1. trigonal MoN2V (P-3m1): DFT (LDA) calculated E_gap 0.00 eV
2. tetragonal Br3HK4 (P4/mmm): SevenNet-0 (machine-learned potential) elastic tensor component C44 6.45 GPa